DFT results

When Ti2MnFe (P4/mmm) is calculated with DFT (PBEsol), the elastic stiffness coefficient c12 is 117.9 GPa, the elastic stiffness coefficient c13 is 109.6 GPa, the elastic stiffness coefficient c33 is 378.3 GPa, the elastic stiffness coefficient c44 is 67.49 GPa, the max. atomic spin moment ms is 0.622 μB and the isotropic Poisson ratio (VRH) is 0.308. When Co2AlSi (Fm-3m) is calculated with r2SCAN meta-GGA, the elastic stiffness coefficient c12 is 157.2 GPa, the elastic stiffness coefficient c44 is 145.7 GPa, the max. atomic spin moment ms is 0.732 μB, the isotropic Poisson ratio (VRH) is 0.265, the polycrystalline longitudinal sound velocity is 7.615 km/s and the transverse elastic wave velocity in the polycrystal is 4.306 km/s. When AgCrTe2 (R-3m) is calculated with DFT (PBEsol), the elastic stiffness coefficient c12 is 25.70 GPa, the elastic stiffness coefficient c13 is 42.02 GPa, the elastic stiffness coefficient c33 is 179.2 GPa, the elastic stiffness coefficient c44 is 2.74 GPa, the max. atomic spin moment ms is 3.015 μB and the isotropic Poisson ratio (VRH) is 0.398. When CoNiCu2 (P3m1) is calculated with DFT (PBEsol), the elastic stiffness coefficient c12 is 161.6 GPa, the elastic stiffness coefficient c13 is 112.4 GPa, the elastic stiffness coefficient c33 is 349.9 GPa, the elastic stiffness coefficient c44 is 62.81 GPa, the max. atomic spin moment ms is 1.653 μB and the isotropic Poisson ratio (VRH) is 0.324. We ran DFT (PBEsol) on VRuCoGa (F-43m) and found that its elastic stiffness coefficient c12 is 219.2 GPa, its elastic stiffness coefficient c44 is 112.6 GPa, its max. atomic spin moment ms is 0.678 μB, its isotropic Poisson ratio (VRH) is 0.374, its polycrystalline longitudinal sound velocity is 5.885 km/s and its transverse elastic wave velocity in the polycrystal is 2.638 km/s. When RuFeRhGa (F-43m) is calculated with DFT (PBEsol), the elastic stiffness coefficient c12 is 184.2 GPa, the elastic stiffness coefficient c44 is 133.2 GPa, the max. atomic spin moment ms is 3.085 μB, the isotropic Poisson ratio (VRH) is 0.304, the polycrystalline longitudinal sound velocity is 5.988 km/s and the transverse elastic wave velocity in the polycrystal is 3.179 km/s. When FePd2Zn (P4/mmm) is calculated with DFT (PBEsol), the elastic stiffness coefficient c12 is 98.02 GPa, the elastic stiffness coefficient c13 is 153.1 GPa, the elastic stiffness coefficient c33 is 232.8 GPa, the elastic stiffness coefficient c44 is 106.6 GPa, the max. atomic spin moment ms is 3.024 μB and the isotropic Poisson ratio (VRH) is 0.314. We ran DFT (PBEsol) on CoPt2Pd (P4/mmm) and found that its elastic stiffness coefficient c12 is 116.3 GPa, its elastic stiffness coefficient c13 is 188.4 GPa, its elastic stiffness coefficient c33 is 341.4 GPa, its elastic stiffness coefficient c44 is 117.9 GPa, its max. atomic spin moment ms is 2.016 μB and its isotropic Poisson ratio (VRH) is 0.314. When Mn2AlSi (P4/mmm) is calculated with DFT (PBEsol), the elastic stiffness coefficient c12 is 157.8 GPa, the elastic stiffness coefficient c13 is 178.2 GPa, the elastic stiffness coefficient c33 is 238.7 GPa, the elastic stiffness coefficient c44 is 120.0 GPa, the max. atomic spin moment ms is 1.255 μB and the isotropic Poisson ratio (VRH) is 0.324. We ran DFT (PBEsol) on CoNi2Zn (I4/mmm) and found that its elastic stiffness coefficient c12 is 166.9 GPa, its elastic stiffness coefficient c13 is 169.8 GPa, its elastic stiffness coefficient c33 is 267.1 GPa, its elastic stiffness coefficient c44 is 122.3 GPa, its max. atomic spin moment ms is 1.513 μB and its isotropic Poisson ratio (VRH) is 0.316. We ran DFT (PBEsol) on MgNbCo2 (Fm-3m) and found that its elastic stiffness coefficient c12 is 132.1 GPa, its elastic stiffness coefficient c44 is 89.92 GPa, its max. atomic spin moment ms is 0.597 μB, its isotropic Poisson ratio (VRH) is 0.306, its polycrystalline longitudinal sound velocity is 6.119 km/s and its transverse elastic wave velocity in the polycrystal is 3.233 km/s. When FeRh2Ge (I4/mmm) is calculated with DFT (PBEsol), the elastic stiffness coefficient c12 is 192.4 GPa, the elastic stiffness coefficient c13 is 191.7 GPa, the elastic stiffness coefficient c33 is 301.1 GPa, the elastic stiffness coefficient c44 is 84.89 GPa, the max. atomic spin moment ms is 3.015 μB and the isotropic Poisson ratio (VRH) is 0.352.